With DFT-PBEsol, we obtain for monoclinic LiAs₃O₈ (space group C2/m) (remark: without LO-TO splitting) a highest phonon wavenumber at q = 0 (without LO–TO splitting) of 979 cm^-1.

With DFT (r2SCAN), we obtain for Ga2B2AsPSb2 (space group C2) a cell volume per atom of 19.6 A^3/atom.

Calculations on monoclinic SnPd₅ (space group C2/m) with RPA@r2SCAN yield a ΔE_f of -0.41 eV per atom.

With hybrid DFT (HSE06), we obtain for NaBaTeF (space group P4/nmm) a calculated direct band gap of 3.490 eV.

With DFT-PBEsol, we obtain for trigonal AlGa₂AsN₂ (space group P3m1) a density of states within about 0.2 eV of the Fermi energy of 0.179 states/eV per atom, a Hill shear modulus of 41.92 GPa, a polycrystalline Young's modulus (Hill) of 112.2 GPa, a C11 of 181.2 GPa, a C12 of 50.02 GPa and a C13 of 93.86 GPa.

With DFT-PBEsol, we obtain for tetragonal GaZn₂Cu₄Mg (space group P4/mmm) a density of states within about 0.2 eV of the Fermi energy of 0.220 states/eV per atom.

With HSE12s, we obtain for trigonal Al₂BPAs₂ (space group P3m1) ((0001) biaxial strain, ε = -1%) a calculated direct band gap of 1.161 eV.

Calculations on monoclinic Sr₆S₅Se (space group C2/m) ((001) biaxial strain, ε = +1.5%) with DFT-PBEsol (remark: without LO-TO splitting) yield a highest phonon wavenumber at q = 0 (without LO–TO splitting) of 230 cm^-1.